Calculated properties

trigonal Sc$_{2}$Ru$_{3}$Sn in No. 164 by r²SCAN → Sc-3d N(E$_{F}$) per eV per Sc atom 0.27, Ru-4d N(E$_{F}$) per eV per Ru atom 0.84, Sn-5s N(E$_{F}$) per eV per Sn atom 0.044, Sn-5p N(E$_{F}$) per eV per Sn atom 0.36
orthorhombic LuZn$_{2}$ in No. 74 by r²SCAN → Lu-5d N(E$_{F}$) per eV per Lu atom 0.88, Lu-4f N(E$_{F}$) per eV per Lu atom 0.001, Zn-3d N(E$_{F}$) per eV per Zn atom 0.012
hexagonal HoHg$_{2}$ in No. 191 by r²SCAN → Ho-5d N(E$_{F}$) per eV per Ho atom 1.01, Hg-5d N(E$_{F}$) per eV per Hg atom 0.025
Zr5Ge3O in P63/mcm by r²SCAN → Zr-4d N(E$_{F}$) per eV per Zr atom 0.71, Ge-4s N(E$_{F}$) per eV per Ge atom 0.006, Ge-4p N(E$_{F}$) per eV per Ge atom 0.10, O-2p N(E$_{F}$) per eV per O atom 0.095
orthorhombic LuNiC$_{2}$ in No. 38 by r²SCAN → Lu-5d N(E$_{F}$) per eV per Lu atom 0.32, Lu-4f N(E$_{F}$) per eV per Lu atom 0.002, Ni-3d N(E$_{F}$) per eV per Ni atom 0.26, C-2p N(E$_{F}$) per eV per C atom 0.13
tetragonal Ag$_{4}$Si in No. 114 by r²SCAN → Ag-4d N(E$_{F}$) per eV per Ag atom 0.021, Si-3p N(E$_{F}$) per eV per Si atom 0.20
BaIn4Sn2 in Cmmm by r²SCAN → Ba-5d N(E$_{F}$) per eV per Ba atom 0.46, In-5s N(E$_{F}$) per eV per In atom 0.15, In-5p N(E$_{F}$) per eV per In atom 0.29, Sn-5s N(E$_{F}$) per eV per Sn atom 0.066, Sn-5p N(E$_{F}$) per eV per Sn atom 0.35
TiMnCo2Ir2Ga2 in P-4m2 by r²SCAN → Ti-3d N(E$_{F}$) per eV per Ti atom 0.24, Mn-3d N(E$_{F}$) per eV per Mn atom 0.22, Co-3d N(E$_{F}$) per eV per Co atom 0.26, Ir-5d N(E$_{F}$) per eV per Ir atom 0.17, Ga-4s N(E$_{F}$) per eV per Ga atom 0.009, Ga-4p N(E$_{F}$) per eV per Ga atom 0.11
Ca3Zn2In3 in Cmcm by r²SCAN → Ca-3d N(E$_{F}$) per eV per Ca atom 0.48, Zn-3d N(E$_{F}$) per eV per Zn atom 0.011, In-5s N(E$_{F}$) per eV per In atom 0.036, In-5p N(E$_{F}$) per eV per In atom 0.75
orthorhombic PdSi$_{2}$ in No. 64 by r²SCAN → Pd-4d N(E$_{F}$) per eV per Pd atom 0.22, Si-3p N(E$_{F}$) per eV per Si atom 0.21
orthorhombic SrAg$_{5}$Sn$_{2}$ in No. 71 by r²SCAN → Sr-4d N(E$_{F}$) per eV per Sr atom 0.47, Ag-4d N(E$_{F}$) per eV per Ag atom 0.058, Sn-5s N(E$_{F}$) per eV per Sn atom 0.043, Sn-5p N(E$_{F}$) per eV per Sn atom 0.74
MgNi2Pd8 in P-1 by r²SCAN → Ni-3d N(E$_{F}$) per eV per Ni atom 0.90, Pd-4d N(E$_{F}$) per eV per Pd atom 0.59
orthorhombic Sr$_{4}$Pd$_{3}$P in No. 25 by r²SCAN → Sr-4d N(E$_{F}$) per eV per Sr atom 0.41, Pd-4d N(E$_{F}$) per eV per Pd atom 0.11, P-3p N(E$_{F}$) per eV per P atom 0.32
tetragonal CaCo$_{2}$SiAs in No. 107 by r²SCAN → Ca-3d N(E$_{F}$) per eV per Ca atom 0.26, Co-3d N(E$_{F}$) per eV per Co atom 0.72, Si-3p N(E$_{F}$) per eV per Si atom 0.20, As-4s N(E$_{F}$) per eV per As atom 0.019, As-4p N(E$_{F}$) per eV per As atom 0.27
monoclinic Ge$_{2}$Sb$_{2}$Te$_{5}$ in No. 8 by r2SCAN+rVV10 → Ge-4s N(E$_{F}$) per eV per Ge atom 0.015, Ge-4p N(E$_{F}$) per eV per Ge atom 0.008, Sb-5s N(E$_{F}$) per eV per Sb atom 0.006, Sb-5p N(E$_{F}$) per eV per Sb atom 0.026, Te-5s N(E$_{F}$) per eV per Te atom 0.002, Te-5p N(E$_{F}$) per eV per Te atom 0.028
tetragonal MoFe$_{3}$ in No. 123 by r²SCAN → Mo-4d N(E$_{F}$) per eV per Mo atom 0.71, Fe-3d N(E$_{F}$) per eV per Fe atom 0.39
rhombohedral Mg$_{2}$Zn$_{16}$Ga in No. 160 by r²SCAN → Zn-3d N(E$_{F}$) per eV per Zn atom 0.007, Ga-4s N(E$_{F}$) per eV per Ga atom 0.077, Ga-4p N(E$_{F}$) per eV per Ga atom 0.45
Th6Mn23-type Zr$_{6}$Fe$_{23}$ by r²SCAN → Zr-4d N(E$_{F}$) per eV per Zr atom 0.51, Fe-3d N(E$_{F}$) per eV per Fe atom 0.49
tetragonal SmOs$_{2}$Si$_{2}$ in No. 139 by r²SCAN → Sm-5d N(E$_{F}$) per eV per Sm atom 0.54, Os-5d N(E$_{F}$) per eV per Os atom 0.66, Si-3p N(E$_{F}$) per eV per Si atom 0.15
Co1 Ga1 La2 Sb1 in P4/mmm by r2SCAN+rVV10 → La-5d N(E$_{F}$) per eV per La atom 0.48, La-4f N(E$_{F}$) per eV per La atom 0.059, Co-3d N(E$_{F}$) per eV per Co atom 0.25, Ga-4s N(E$_{F}$) per eV per Ga atom 0.010, Ga-4p N(E$_{F}$) per eV per Ga atom 0.35, Sb-5s N(E$_{F}$) per eV per Sb atom 0.009
rhombohedral Y$_{2}$Ni$_{16}$Ga in No. 160 by r²SCAN → Y-4d N(E$_{F}$) per eV per Y atom 0.29, Ni-3d N(E$_{F}$) per eV per Ni atom 1.10, Ga-4s N(E$_{F}$) per eV per Ga atom 0.12, Ga-4p N(E$_{F}$) per eV per Ga atom 0.23
tetragonal Nb$_{5}$Mo$_{4}$Cr in No. 123 by r²SCAN → Nb-4d N(E$_{F}$) per eV per Nb atom 0.46, Mo-4d N(E$_{F}$) per eV per Mo atom 0.61, Cr-3d N(E$_{F}$) per eV per Cr atom 1.09
hexagonal AuSb in No. 194 by r²SCAN → Au-5d N(E$_{F}$) per eV per Au atom 0.12, Sb-5s N(E$_{F}$) per eV per Sb atom 0.042, Sb-5p N(E$_{F}$) per eV per Sb atom 0.58
triclinic Ag$_{2}$AlTeSe$_{4}$ in No. 1 by r2SCAN+rVV10 → Ag-4d N(E$_{F}$) per eV per Ag atom 0.17, Al-3p N(E$_{F}$) per eV per Al atom 0.044, Te-5s N(E$_{F}$) per eV per Te atom 0.018, Te-5p N(E$_{F}$) per eV per Te atom 0.86, Se-4p N(E$_{F}$) per eV per Se atom 0.38
Sr2Pd6SnP in R-3m by r²SCAN → Sr-4d N(E$_{F}$) per eV per Sr atom 0.31, Pd-4d N(E$_{F}$) per eV per Pd atom 0.29, Sn-5s N(E$_{F}$) per eV per Sn atom 0.018, Sn-5p N(E$_{F}$) per eV per Sn atom 1.09, P-3p N(E$_{F}$) per eV per P atom 0.24
tetragonal Zr$_{12}$AgAl$_{3}$ in No. 123 by r²SCAN → Zr-4d N(E$_{F}$) per eV per Zr atom 1.00, Ag-4d N(E$_{F}$) per eV per Ag atom 0.099, Al-3p N(E$_{F}$) per eV per Al atom 0.21
orthorhombic HfZnGaAl in No. 47 by r²SCAN → Hf-5d N(E$_{F}$) per eV per Hf atom 0.48, Zn-3d N(E$_{F}$) per eV per Zn atom 0.011, Ga-4s N(E$_{F}$) per eV per Ga atom 0.015, Ga-4p N(E$_{F}$) per eV per Ga atom 0.14, Al-3p N(E$_{F}$) per eV per Al atom 0.13
LaFe5Al7 in Imm2 by r²SCAN → La-5d N(E$_{F}$) per eV per La atom 0.54, La-4f N(E$_{F}$) per eV per La atom 0.067, Fe-3d N(E$_{F}$) per eV per Fe atom 0.78, Al-3p N(E$_{F}$) per eV per Al atom 0.21
monoclinic Pt$_{4}$AlSi$_{3}$ in No. 6 by r²SCAN → Pt-5d N(E$_{F}$) per eV per Pt atom 0.17, Al-3p N(E$_{F}$) per eV per Al atom 0.11, Si-3p N(E$_{F}$) per eV per Si atom 0.15
monoclinic Sc$_{2}$Rh$_{3}$Ir$_{3}$B$_{4}$ in No. 10 by r²SCAN → Sc-3d N(E$_{F}$) per eV per Sc atom 0.45, Rh-4d N(E$_{F}$) per eV per Rh atom 0.39, Ir-5d N(E$_{F}$) per eV per Ir atom 0.15, B-2p N(E$_{F}$) per eV per B atom 0.13
tetragonal Mn$_{2}$Au in No. 139 by r²SCAN → Mn-3d N(E$_{F}$) per eV per Mn atom 0.17, Au-5d N(E$_{F}$) per eV per Au atom 0.028
monoclinic YCu$_{2}$F$_{6}$ in No. 12 by r2SCAN+U → Y-4d N(E$_{F}$) per eV per Y atom 0.025, Cu-3d N(E$_{F}$) per eV per Cu atom 1.57, F-2p N(E$_{F}$) per eV per F atom 0.089